DFT results

## (100)-oriented tetragonal FSY surface, 20.5 Å slab
r2SCAN+D3(BJ)+SOC results
E_vac − E_CBM: 3.87 eV

## InSbSe3 (space group P3m1), isolated sheet, 2L
rVV10 results
remark: doubtful
E_vac − E_CBM: 4.82 eV